Crystal  Case  Method  Remark  Result
Si diffusion along the Σ5(210)[001] symmetric tilt GB in bcc Mo  -  RPBE  the same calculation in r2SCAN missed its lab check; may depend on the cell's width  activation energy including any defect formation (along [1-20]) 3.59 eV; activation energy in the easiest direction minus the bulk's -1.18 eV; activation energy in the easiest direction minus the bulk's, plus the segregation energy -2.52 eV
interfacial diffusion of O at the Ir(111)/β-Si3N4(0001) coincidence interface  domain-matched at 25:3 surface unit cells, 30° twist, Si3N4 carrying strains of 3.2% and 3.2%  RPBE  the same calculation in r2SCAN missed its lab check; an idealized interface; metastable, as the host can rebuild around the defect; some host atoms leave their sites in the lowest form  activation energy including any defect formation (along [-101]) 2.44 eV; activation energy including any defect formation (along [1-21]) 2.44 eV; activation energy in the easiest direction minus the bulk's -0.19 eV; activation energy in the easiest direction minus the bulk's, plus the segregation energy -3.79 eV
indium diffusion along the CSL heterointerface of Ir(111) and O-terminated low-quartz SiO2(0001)  domain-matched at 13:4 surface unit cells, 13.9° twist, SiO2 carrying strains of -0.4% and -0.4%  PBEsol  the same calculation in r2SCAN missed its lab check; an idealized interface; metastable, as the host can rebuild around the defect; may depend on the cell's width  activation energy including any defect formation (along [-101]) 1.89 eV; activation energy including any defect formation (along [1-21]) 1.89 eV; activation energy in the easiest direction minus the bulk's -2.39 eV; activation energy in the easiest direction minus the bulk's, plus the segregation energy -4.46 eV
O diffusion along the Σ3 (111)[1-10] symmetric tilt grain boundary in fcc Ir  -  RPBE  the same calculation in r2SCAN missed its lab check  activation energy including any defect formation (along [1-10]) 2.56 eV; activation energy including any defect formation (along [11-2]) 2.56 eV; activation energy in the easiest direction minus the bulk's -0.07 eV; activation energy in the easiest direction minus the bulk's, plus the segregation energy -0.22 eV
Pt diffusion in bulk hcp Ru  -  PBEsol  the same calculation in r2SCAN missed its lab check  activation energy including any defect formation 5.34 eV
N diffusion along the fcc Cu Σ3[1-10](111) STGB  -  RPBE  the same calculation in r2SCAN missed its lab check  activation energy including any defect formation (along [1-10]) 0.95 eV; activation energy including any defect formation (along [11-2]) 0.95 eV; activation energy in the easiest direction minus the bulk's 0.09 eV; activation energy in the easiest direction minus the bulk's, plus the segregation energy 0.02 eV
O diffusion along the coincidence interface of Ir(111) with two sheets of graphene  matched at 13:16 surface cells, rotated by 13.9°, graphene strained by -0.5% and -0.5%  RPBE+D4  the same calculation in r2SCAN missed its lab check; an idealized interface  activation energy including any defect formation (along [-101]) 0.76 eV; activation energy including any defect formation (along [1-21]) 0.76 eV; activation energy in the easiest direction minus the bulk's -1.66 eV; activation energy in the easiest direction minus the bulk's, plus the segregation energy -6.00 eV
C diffusion along the coincidence interface of Ru(0001) with Ti-terminated TiN(111)  matched at 16:13 surface cells, rotated by 13.9°, TiN strained by 0.3% and 0.3%  PBEsol  the same calculation in r2SCAN missed its lab check; an idealized interface  activation energy including any defect formation (along [2-1-10]) 2.58 eV; activation energy including any defect formation (along [01-10]) 2.58 eV; activation energy in the easiest direction minus the bulk's 1.00 eV; activation energy in the easiest direction minus the bulk's, plus the segregation energy -0.97 eV
H diffusion along the coherent interface of Rh(111) with Ru(0001)  1:1 surface unit cells, twist angle 0°, in-plane strain in Ru of -0.6% and -0.6%  PBEsol  the same calculation in r2SCAN missed its lab check; an idealized interface  activation energy including any defect formation (along [-101]) 0.46 eV; activation energy including any defect formation (along [1-21]) 0.46 eV; activation energy in the easiest direction minus the bulk's -0.03 eV; activation energy in the easiest direction minus the bulk's, plus the segregation energy -0.06 eV
in-plane F diffusion at the Ir(111)/TiN(111) coincidence interface (N-terminated TiN)  domain-matched at 16:13 surface unit cells, 13.9° twist, TiN carrying strains of 0.8% and 0.8%  r2SCAN  this method missed its lab check; an idealized interface  activation energy including any defect formation (along [-101]) 1.76 eV; activation energy including any defect formation (along [1-21]) 1.76 eV; activation energy in the easiest direction minus the bulk's -1.18 eV; activation energy in the easiest direction minus the bulk's, plus the segregation energy -4.55 eV
sulfur diffusion along the (001) Σ5 twist boundary in fcc Rh  -  RPBE  the same calculation in r2SCAN missed its lab check  activation energy including any defect formation (along [310]) 0.98 eV; activation energy including any defect formation (along [-130]) 0.96 eV; activation energy in the easiest direction minus the bulk's -1.11 eV; activation energy in the easiest direction minus the bulk's, plus the segregation energy -2.33 eV
silicon diffusion along the Σ11 (332)[1-10] symmetric tilt grain boundary in face-centered cubic aluminum  -  r2SCAN  this method missed its lab check  activation energy including any defect formation (along [1-10]) 0.73 eV; activation energy including any defect formation (along [11-3]) 1.34 eV; activation energy in the easiest direction minus the bulk's -0.62 eV; activation energy in the easiest direction minus the bulk's, plus the segregation energy -0.92 eV
O diffusion along the coincidence interface of Ru(0001) with Si-terminated 3C-SiC(111)  domain-matched at 4:3 surface unit cells, 30° twist, SiC carrying strains of 1.4% and 1.4%  r2SCAN  this method missed its lab check; an idealized interface  activation energy including any defect formation (along [2-1-10]) 1.76 eV; activation energy including any defect formation (along [01-10]) 1.76 eV; activation energy in the easiest direction minus the bulk's 0.62 eV; activation energy in the easiest direction minus the bulk's, plus the segregation energy -2.16 eV
grain-boundary diffusion of Si in the Σ9 (114)[1-10] symmetric tilt boundary of bcc W  -  RPBE  the same calculation in r2SCAN missed its lab check; may depend on the cell's width  activation energy including any defect formation (along [22-1]) 4.56 eV; activation energy in the easiest direction minus the bulk's -2.78 eV; activation energy in the easiest direction minus the bulk's, plus the segregation energy -4.31 eV
La diffusion along the coincidence interface of Rh(111) with Al-terminated α-Al2O3(0001)  matched at 3:1 surface cells, rotated by 30°, Al2O3 strained by -2.2% and -2.2%  PBEsol  the same calculation in r2SCAN missed its lab check; an idealized interface; the cell's two interfaces act on each other across the thin layer  activation energy including any defect formation (along [-101]) 2.67 eV; activation energy including any defect formation (along [1-21]) 2.67 eV; activation energy in the easiest direction minus the bulk's -0.39 eV; activation energy in the easiest direction minus the bulk's, plus the segregation energy -3.38 eV
interfacial diffusion of Ti at the Cu(111)/β-Si3N4(0001) coincidence interface  domain-matched at 9:1 surface unit cells, 0° twist, Si3N4 carrying strains of -0.3% and -0.3%  RPBE  the same calculation in r2SCAN missed its lab check; an idealized interface  activation energy including any defect formation (along [-101]) 1.29 eV; activation energy including any defect formation (along [1-21]) 1.29 eV
O diffusion along the Σ5 (310)[001] symmetric tilt grain boundary in fcc Ag  -  r2SCAN  this method missed its lab check  activation energy including any defect formation (along [001]) 0.32 eV; activation energy including any defect formation (along [1-30]) 0.65 eV; activation energy in the easiest direction minus the bulk's -0.16 eV; activation energy in the easiest direction minus the bulk's, plus the segregation energy -0.86 eV
O diffusion along the coincidence interface of Cu(111) with O-terminated α-quartz SiO2(0001)  domain-matched at 4:1 surface unit cells, 0° twist, SiO2 carrying strains of 2.8% and 2.8%  r2SCAN  this method missed its lab check; an idealized interface  activation energy including any defect formation (along [-101]) 1.04 eV
Zr diffusion along the coincidence interface of Cu(111) with N-terminated WC-type TaN(0001)  matched at 4:3 surface cells, rotated by 30°, TaN strained by -0.6% and -0.6%  RPBE  the same calculation in r2SCAN missed its lab check; an idealized interface; may depend on the cell's width  activation energy including any defect formation (along [-101]) 1.57 eV; activation energy including any defect formation (along [1-21]) 1.57 eV; activation energy in the easiest direction minus the bulk's 0.19 eV; activation energy in the easiest direction minus the bulk's, plus the segregation energy -2.99 eV
Ti diffusion along the coincidence interface of Ru(0001) with two sheets of graphene  lattice-matched at 13:16 surface cells with a 13.9° twist, mismatch strain of -1% and -1% taken up by graphene  rev-vdW-DF2  the same calculation in r2SCAN missed its lab check; an idealized interface  activation energy including any defect formation (along [2-1-10]) 3.11 eV; activation energy including any defect formation (along [01-10]) 3.11 eV; activation energy in the easiest direction minus the bulk's -1.93 eV; activation energy in the easiest direction minus the bulk's, plus the segregation energy -2.87 eV
B diffusion along the coincidence interface of Mo(001) with TiN(001)  matched at 8:9 surface cells, rotated by 45°, TiN strained by -0.7% and -0.7%  RPBE  the same calculation in r2SCAN missed its lab check; an idealized interface  activation energy including any defect formation (along [010]) 1.51 eV; activation energy including any defect formation (along [-100]) 1.51 eV; activation energy in the easiest direction minus the bulk's 0.31 eV; activation energy in the easiest direction minus the bulk's, plus the segregation energy -2.32 eV
W diffusion along the coincidence interface of Ru(0001) with Ta-terminated WC-type TaN(0001)  domain-matched at 16:13 surface unit cells, 13.9° twist, TaN carrying strains of 2.2% and 2.2%  PBEsol  the same calculation in r2SCAN missed its lab check; an idealized interface; metastable, as the host can rebuild around the defect  activation energy including any defect formation (along [2-1-10]) 4.47 eV; activation energy including any defect formation (along [01-10]) 4.47 eV; activation energy in the easiest direction minus the bulk's -1.09 eV; activation energy in the easiest direction minus the bulk's, plus the segregation energy -1.22 eV
O diffusion along the coincidence interface of Cu(111) with two sheets of graphene  lattice-matched at 12:13 surface cells with a 16.1° twist, mismatch strain of -1.5% and -1.5% taken up by graphene  rev-vdW-DF2  the same calculation in r2SCAN missed its lab check; an idealized interface  activation energy including any defect formation (along [-101]) 0.39 eV; activation energy including any defect formation (along [1-21]) 0.39 eV; activation energy in the easiest direction minus the bulk's -0.12 eV; activation energy in the easiest direction minus the bulk's, plus the segregation energy -1.71 eV
N diffusion along the coincidence interface of Rh(111) with N-terminated TiN(111)  domain-matched at 16:13 surface unit cells, 13.9° twist, TiN carrying strains of -0.4% and -0.4%  r2SCAN  this method missed its lab check; an idealized interface  activation energy including any defect formation (along [-101]) 1.23 eV; activation energy including any defect formation (along [1-21]) 1.23 eV; activation energy in the easiest direction minus the bulk's -0.01 eV; activation energy in the easiest direction minus the bulk's, plus the segregation energy -0.45 eV